DFT results

Within DFT (PBEsol), α-BaO8P2Zr (C2/m) is found to have a highest zone-centre vibration of the computed cell of 1168 cm⁻¹.
Within hybrid DFT (HSE06), BaAg4Sb2 (R-3m) is found to have a formation energy of -0.43 eV/atom.
cubic Ag2InTi (Fm-3m) was studied in LDA (VWN), where its density of states within about 0.2 eV of the Fermi level equals 0.609 states/eV per atom and its mean Fermi velocity equals 3.690 10⁵ m/s.
monoclinic AlInTe3 (Cc) was studied in DFT-LDA (remark: without LO-TO splitting), where its highest zone-center phonon frequency equals 346 cm-1.
Within DFT (PBEsol), orthorhombic Ga3LaPt (Fmm2) is found to have a volume of 19.6 Å³/atom.
V2TaCrNb2C6 (C2) was studied in DFT (r2SCAN) (remark: not the ground state; doubtful: the cell and its end members may not have kept one structure), where its energy of mixing from VTaNbC3 and VCrNbC3 in the Imm2 structure equals 4.729 meV/atom.
Within hybrid DFT (HSE06), tetragonal CuFrNaPo2 (I-4m2) is found to have a volume of 34.7 Å³/atom.
Within PET-OMat-S+D3(BJ) (machine-learned potential), hexagonal ordered Cs0.5Na0.5LaO2 (P-6m2) (remark: without LO-TO splitting) is found to have a highest zone-center phonon frequency of 437 cm-1.